DFT results

Crystal  System  Method  Remark  Optical effective mass (undoped host with as many holes in rigid bands) [m_e]  Unscreened plasma energy (undoped host with as many holes in rigid bands) [eV]
phosphorus-doped 2H-MoS2 (P63/mmc) at a doping level of 5.8×10²⁰ atoms/cm³ (1.56% S-site substitution)  bulk layered structure, periodically repeated neutral impurities, r2SCAN+rVV10 lattice of the pure host, spin-orbit coupling not included  LAK on r2SCAN+rVV10 geometries  the same calculation in HSE06 missed its lab check  0.836  0.975